Simulation summary

DFT-LDA predicts that Ca2SnPBr3 (P4/mmm) (-0.75% uniaxial strain along [100]) has a calculated bandgap of 0.0 eV.
GGA-PBEsol predicts that MgS (P63mc) (+2% biaxial strain in the (0001) plane, other dimensions held) has a calculated bandgap of 3.1 eV.